{"formula": "a Ga dangling bond (backed by two As and one O) with Si in place of the Ga near the interface of Al2O3 on Ga-terminated GaAs(001)", "case": "0.7 Å into the GaAs from interface 1, the upper cation-terminated (001) face of GaAs against Al2O3", "xc": "TASK", "remark": "one site in one model; shallow levels aren't counted; the defect moves or rebonds away from this site", "energetically favoured charge state with EF at the top of the GaAs valence band [e]": 2, "lowest-energy charge state with the Fermi level at the GaAs CBM [e]": 0.00}
{"formula": "an O vacancy near the interface of HfO2 on GaAs(110)", "case": "2.0 Å into the amorphous HfO2 from interface 1, the upper (110) face of GaAs against HfO2, at a site bonded to 3 Hf", "xc": "DFT (r2SCAN)", "remark": "one site in one model; shallow levels aren't counted; a lower structure may be missing", "energetically favoured charge state with EF at the top of the GaAs valence band [e]": 2, "lowest-energy charge state with the Fermi level at the GaAs CBM [e]": 0.00}